When Y3In3ZrTe8 [R-3m, #166] is calculated with HSE06 hybrid DFT, the calculated energy gap is 0.0 eV.
When ordered PdIn0.5Al0.5 [Fm-3m, #225] is calculated with GGA-PBEsol (remark: without LO-TO splitting), the maximum zone-center phonon frequency (no LO-TO splitting) is 215 cm⁻¹.
When K2SCl4Br2 [I4/m, #87] is calculated with r2SCAN+D4, the CBM effective mass is 0.55 m₀.
When Ti2TaCN2 [Imm2, #44] is calculated with PET-OMAD-S (machine-learned potential), the lowest q = 0 optical phonon frequency ν_opt (minus sign if imaginary) is 168.9 cm⁻¹.
When ordered HgS0.4Se0.4Te0.2 [R3m, #160] is calculated with PET-MAD-S 1.6 (machine-learned potential), the cell volume per atom is 29 Å3/atom.
When PbSbTe3 [P2_1/m, #11] is calculated with r2SCAN+rVV10, the heat of formation is -0.2 eV per atom.
We ran OFR2 on CoPt2Cu [Pmmm, #47] and found that its cell volume per atom is 13 Å3/atom.
We ran PET-OMAD-S (machine-learned potential) on ordered Rb0.5K1.5Se [P-4m2, #115] and found that its K_0 is 17 GPa.